r2SCAN run on cubic ErOs2 (Fd-3m) finished: density of states within about 0.2 eV of the Fermi level = 0.922 states/eV per atom, spin polarisation near the Fermi level = 10.86 %, largest spin moment on one atom = 2.889 μB